Simulation summary

Q: What does SevenNet-0 (machine-learned potential) give for Ba2CaF6 (space group Immm)?
A: The G_Hill is 11.85 GPa, the polycrystalline Young's modulus (Hill) is 33.14 GPa, the Voigt-Reuss-Hill Poisson ratio ν_VRH is 0.399, the longitudinal sound speed in the polycrystalline material is 4.043 km s⁻¹, the polycrystalline transverse sound velocity is 1.659 km s⁻¹ and the Debye temperature ΘD from the average sound velocity is 211.8 K.

Task: estimate the PET-MAD-S 1.6 (machine-learned potential) result for SrAgZn2Sn (space group Imm2, #44).
Answer: G_Hill 20.67 GPa, polycrystalline Young's modulus (Hill) 54.78 GPa, Voigt-Reuss-Hill Poisson ratio ν_VRH 0.325, longitudinal sound speed in the polycrystalline material 3.498 km s⁻¹, polycrystalline transverse sound velocity 1.782 km s⁻¹ and Debye temperature ΘD from the average sound velocity 209.9 K